crystal & case & theory & remark & initial-state Zn 1s core-level binding energy shift relative to the Zn average in the defect-free film [eV] & initial-state zinc 1s core-electron binding energy minus that of the same atom without the defect [eV] \\
\hline
amorphous InGaZnO4 & Zn atom (bonded to 4 O; 2.83 Å from the defect) at interstitial H (charge -1; as a hydroxyl; nearest metals Zn at 2.2 Å, Ga at 2.2 Å, Ga at 2.6 Å, Zn at 2.8 Å and In at 3.1 Å) & r2SCAN & not checked against measurements; a learned potential made the glass; metals trap two of the electrons, and in HSE06 such forms are almost never as stable as charge +1; includes a lasting rearrangement of the glass; without the cell's charged background, about 0.2 eV higher per unit of positive charge; with the core hole its sign may differ & -0.11 & 0.10 \\
a-InZnO (In:Zn = 1:3) & Zn atom (with a share of the trapped electrons; neighbours O at 1.95, 2.04 and 2.11 Å; nearest metal Zn at 2.48 Å; 1.89 Å from the defect) at an O vacancy holding one H (charge -1; as H on metal; the missing O was bonded to 1 In and 3 Zn; nearest metals Zn at 1.9 Å, Zn at 2.0 Å, Zn at 2.1 Å, In at 2.1 Å and Zn at 3.0 Å) & r2SCAN & not checked against measurements; a learned potential made the glass; it may ionize in a larger cell; metals trap two of the electrons, and in HSE06 such forms are almost never as stable as charge +1; without the cell's charged background, about 0.2 eV higher per unit of positive charge; with the core hole its sign may differ & 0.71 & 0.42 \\
amorphous indium gallium zinc oxide with an atomic ratio of In:Ga:Zn = 1:3:6 & Zn atom (bonded to 4 O; 3.98 Å from the defect) at interstitial H (charge -1; as H on metal; nearest metals Ga at 1.6 Å, Zn at 1.9 Å, Ga at 2.5 Å, Zn at 3.2 Å and Zn at 3.5 Å) & r2SCAN & not checked against measurements; a learned potential made the glass; usually not the lowest form at this charge; without the cell's charged background, about 0.2 eV higher per unit of positive charge; with the core hole its sign may differ & -0.10 & -0.01 \\
amorphous indium gallium zinc oxide with an atomic ratio of In:Ga:Zn = 1:1:2 & Zn atom (bonded to 4 O; 2.72 Å from the defect) at an O vacancy holding one H (charge -1; as H on metal; the missing O was bonded to 1 In and 2 Zn; nearest metals Zn at 1.6 Å, Zn at 1.9 Å, In at 2.0 Å, Zn at 3.0 Å and Zn at 3.1 Å) & r2SCAN & not checked against measurements; a learned potential made the glass; it may ionize in a larger cell; metals trap two of the electrons, and in HSE06 such forms are almost never as stable as charge +1; without the cell's charged background, about 0.2 eV higher per unit of positive charge; with the core hole its sign may differ & 0.51 & -0.06 \\
amorphous In-Ga-Zn oxide (In:Ga:Zn = 1:1:4) & Zn atom (bonded to 3 O; 3.81 Å from the defect) at an O vacancy (charge 0; the missing O was bonded to 1 In, 1 Ga and 1 Zn; nearest metals Ga at 1.4 Å, In at 1.8 Å, Zn at 2.5 Å, In at 3.5 Å and In at 3.5 Å) & r2SCAN & not checked against measurements; a learned potential made the glass; with the core hole its sign may differ & 0.72 & 0.00 \\
amorphous In-Ga-Zn oxide (In:Ga:Zn = 1:2:1) & Zn atom (bonded to 4 O; 3.62 Å from the defect) at an O vacancy holding two H (charge +2; as one H on metal and a hydroxyl; the missing O was bonded to 1 In, 2 Ga and 1 Zn; nearest metals Ga at 1.7 Å, Ga at 2.2 Å, In at 2.4 Å, Zn at 2.5 Å and Zn at 3.6 Å) & r2SCAN & not checked against measurements; a learned potential made the glass; without the cell's charged background, about 0.2 eV higher per unit of positive charge; with the core hole its sign may differ & 0.25 & -0.07 \\
amorphous Ga-Zn oxide (Ga:Zn = 1:5) & Zn atom (bonded to 4 O; 2.58 Å from the defect) at interstitial H (charge +1; as a hydroxyl; nearest metals Zn at 2.4 Å, Zn at 2.6 Å, Zn at 2.6 Å, Zn at 2.6 Å and Zn at 2.7 Å) & r2SCAN & not checked against measurements; a learned potential made the glass; without the cell's charged background, about 0.2 eV higher per unit of positive charge; with the core hole its sign may differ & 0.10 & 0.39 \\